Computed values

Compound	Symmetry	Case	Theory	Remark	Result
gaseous ZnMePh	-	name: methyl(phenyl)zinc	ωB97M-V without VV10//ωB97X-D3(BJ)	not checked against measurements	isotropic static electronic polarizability 16.2 Å^3
dissociation of adsorbed AlH2F into adsorbed AlH2 and F on Rh(111)	-	-	rev-vdW-DF2	this method puts whole depositions too far uphill; a bond is so stretched that an adsorbate may be little more than its pieces	energy change of the surface reaction, each species adsorbed on its own 2.23 eV
a-InGaZnO (In:Ga:Zn = 1:3:2)	-	O atom (bonded to 2 Ga and 1 Zn; 2.87 Å from the defect) at an O vacancy holding two H (charge +2; as one H on metal and a hydroxyl; the missing O was bonded to 1 In, 1 Ga and 2 Zn; nearest metals Ga at 1.7 Å, Zn at 2.1 Å, Zn at 2.3 Å, In at 2.8 Å and Ga at 3.5 Å)	r²SCAN	such values missed their lab check; a learned potential made the glass	NQCC C_Q for ¹⁷O 4.08 MHz; EFG tensor asymmetry 0.22
tetragonal (P42/nmc) ZrO2 with Ti on 9.38% of the cation sites	-	stress-free, one quasi-random Zr29Ti3O64 cell	r²SCAN	not checked against measurements	minimum pseudocubic lattice parameter 5.071 Å; second-longest pseudocubic lattice parameter 5.081 Å; pseudocubic long-axis length 5.246 Å
AlMe2Cl adsorbed on fluorinated anatase TiO2(101), with 5.2 terminal F and 5.2 bridging F per nm²	-	coverage 0.86 × 10¹⁴ cm⁻², molecular state	HSE06-D3//r²SCAN+rVV10	not checked against measurements; counts from the monomer, though the vapour can be largely dimers; a bond of the surface opens	adsorption energy, defined as E(adsorbate/surface) − E(surface) − E(free adsorbate) -0.81 eV
unsupported (111) nanosheet comprising 5 cationic layers of orthorhombic Pbcn-ZrO2	-	Miller indices referred to a 5.0 × 5.6 × 5.2 Å cell, 1 HF adsorbed per 48 Å² surface cell on each side	r²SCAN+rVV10	not checked against measurements; the Pbcn crystal isn't quite a minimum; it may have no barrier to the lower form; only metastable	average M–OH bond length for surface OH coordinated to 2 cations 2.17 Å; avg. OH Bader charge (at the surface, bound to 2 cations) -0.68 e
B-Ta2O5	C2/c	Ag-on-Ta substitution	r²SCAN	this charge state isn't settled	minimum Ag–O interatomic distance in charge state +4 1.94 Å; off-center distance of the Ag dopant, charge state +4 0.30 Å
an isolated pair of neutral He and Pb atoms	-	lowest electronic state found, head-on collision, by centre-of-mass energy	scalar-relativistic Hartree-Fock	not checked against measurements; lacks spin-orbit coupling, which matters here	turning-point distance for a collision energy of 1 eV 1.885 Å; turning-point distance for a collision energy of 3 eV 1.577 Å; turning-point distance for a collision energy of 10 eV 1.260 Å; turning-point distance for a collision energy of 30 eV 0.991 Å; turning-point distance for a collision energy of 100 eV 0.712 Å
Cu2O(100) with a bridging OH density of 5.6 nm⁻², as a model of the native oxide on Cu	-	inhibitor layer of acetic acid (bound by AcOH + OH* → C2H3O2* + H2O), surface cell area 1.43 nm²	optB88-vdW//r²SCAN+rVV10	r2SCAN+rVV10 missed its lab check on layers' densities and losses	saturation packing density, limited by available sites or by a loss of over 0.7 eV in energy gain relative to the first molecule 5.6 molecules per nm²
a-InGaZnO (In:Ga:Zn = 10:1:1)	-	In atom (bonded to 6 O; 3.84 Å from the defect) at an O vacancy (charge 0; the missing O was bonded to 3 In; nearest metals In at 1.3 Å, In at 1.9 Å, In at 2.5 Å, In at 3.6 Å and In at 3.6 Å)	r²SCAN	such values missed their lab check, which had only other elements; a learned potential made the glass; includes a lasting rearrangement of the glass	¹¹⁵In C_Q 234 MHz; EFG tensor asymmetry 0.69
monoclinic HfO2	P2_1/c	La-on-Hf substitution, spin-polarized, total moment 1 μB at charge state 0 and 0 μB at charge state -1	HISS	-	offset ΔQ of the potential energy curve minima for charge states 0 and -1 3.62 amu^½ Å; maximum displacement of any atom between the q = 0 and q = -1 geometries 0.26 Å
Ir(111)-mediated conversion of Ir(acac)(CO)2* to Ir(CO)2* and acac*	-	acac: acetylacetonate	harmonic transition-state theory on optB88-vdW//rev-vdW-DF2	the same calculation in rev-vdW-DF2 missed its lab check on barriers; a much lower path may exist; DFT didn't follow the whole path	log10 of the rate constant of the forward reaction in s⁻¹ at 200 °C 0.0; log10 of the rate constant of the forward reaction in s⁻¹ at 300 °C 2.2; log10 of the rate constant of the forward reaction in s⁻¹ at 400 °C 3.7; log10 of the backward rate constant in site⁻¹ s⁻¹ at 300 °C and unit coverages 5.8; log10 of the reactive sticking coefficient at 300 °C 0.0